DFT results

Te-I, ε<sub>biax</sub> = +0.75% in the (0001) plane
functional: PBEsol+D3
lowest optical phonon at the zone centre (negative if imaginary): 69.50 cm⁻¹

Ag<sub>2</sub>S [Cmcm, No. 63]
functional: DFT-LDA
lowest optical phonon at the zone centre (negative if imaginary): 36.44 cm⁻¹

AgPd2Sn [R3m]
functional: SevenNet-l3i5 (machine-learned potential)
lowest optical phonon at the zone centre (negative if imaginary): 38.67 cm⁻¹

NbTaK<sub>2</sub>O<sub>6</sub> [P4/mmm, No. 123]
functional: DFT (PBEsol)
lowest optical phonon at the zone centre (negative if imaginary): -166.9 cm⁻¹

CoGa2 [P4/mmm]
functional: DFT (PBEsol)
lowest optical phonon at the zone centre (negative if imaginary): 115.2 cm⁻¹

InGaN2 [P-4m2]
functional: DFT (PBEsol)
lowest optical phonon at the zone centre (negative if imaginary): 145.5 cm⁻¹

NbTiSr<sub>2</sub>O<sub>6</sub> [P4/mmm, No. 123]
functional: MACE-MPA-0 (machine-learned potential)
lowest optical phonon at the zone centre (negative if imaginary): 72.73 cm⁻¹

CdPbSTe [R3m]
functional: DFT-LDA
lowest optical phonon at the zone centre (negative if imaginary): 70.17 cm⁻¹

L10 NiCo [P4/mmm, No. 123]
functional: rev-vdW-DF2
lowest optical phonon at the zone centre (negative if imaginary): 194.6 cm⁻¹

rock-salt TiN [Fm-3m], -0.75% biaxial strain in the (110) plane
functional: GFN1-xTB (tight binding)
lowest optical phonon at the zone centre (negative if imaginary): 283.6 cm⁻¹

MoN [P63/mmc]
functional: DFT (PBEsol)
lowest optical phonon at the zone centre (negative if imaginary): 115.3 cm⁻¹

InGaSe2 [R3m], at 4 GPa
functional: rVV10
lowest optical phonon at the zone centre (negative if imaginary): 48.15 cm⁻¹

Fe<sub>2</sub>BiLaO<sub>6</sub> [R32, No. 155]
functional: SevenNet-l3i5 (machine-learned potential)
lowest optical phonon at the zone centre (negative if imaginary): -105.2 cm⁻¹

ordered W<sub>0.8</sub>Mo<sub>0.2</sub> [R-3m, No. 166]
functional: DFT (PBEsol)
lowest optical phonon at the zone centre (negative if imaginary): 163.2 cm⁻¹

In<sub>3</sub>AsSb<sub>2</sub> [Imm2, No. 44]
functional: DFT (r2SCAN)
lowest optical phonon at the zone centre (negative if imaginary): 43.20 cm⁻¹

TaNbN2 [P3m1]
functional: PET-MAD-S 1.6 (machine-learned potential)
lowest optical phonon at the zone centre (negative if imaginary): 107.1 cm⁻¹